{"formula": "orthorhombic GeSi3C3Sn", "sg": "#38", "case": "(010) surface plane, 13.8 Å thick film", "xc": "HSE06", "remark": "doubtful", "mean density of states in a window of roughly ±0.2 eV centred on E_F [states/eV per atom]": 0.240}
{"formula": "Cr2RhN", "sg": "R3m", "xc": "PBEsol", "mean density of states in a window of roughly ±0.2 eV centred on E_F [states/eV per atom]": 0.896, "mean carrier speed at the Fermi energy [10⁵ m/s]": 2.706, "Hill shear modulus [GPa]": 150.3, "VRH-averaged elastic modulus E [GPa]": 387.7, "C11 [GPa]": 510.2, "C12 [GPa]": 168.2}